With r2SCAN+rVV10, we obtain for non-crystalline 62.2SiO₂·26.7GeO₂·11.1Al₂O₃ (remark: a learned potential made the glass) a 300 K min. thermal conductivity (Cahill-Pohl) of 0.91 W/mK, a high-temperature limit of the Cahill-Pohl minimum thermal conductivity of 1.0 W/mK, a longitudinal sound velocity vl of 5.01 km/s and a shear sound velocity of 2.96 km/s.
With r2SCAN+rVV10, we obtain for non-crystalline Hf₀.₇₇Si₀.₂₃O₁.₂₄N₀.₅₀₇ (remark: a learned potential made the glass; this method failed its lab check; its conductivities tend to be low) a thermal conductivity at 600 K from Allen-Feldman theory of 0.870 W/mK.